methylated a-SiO2 (SiOCH model) with 2.8 Si-CH3 and 1.4 OH per nm², reaction benzotriazole → C6H4N3* + H* (by N-H scission, opening one of the surface's Si-O bonds), 1.45 nm² cell by r²SCAN+rVV10 (remark: one patch of a glass that a learned potential made; the slab may have a lower form) => d_H-O (new bond, product state) 0.99 Å, d_N-Si (new bond, product state) 1.83 Å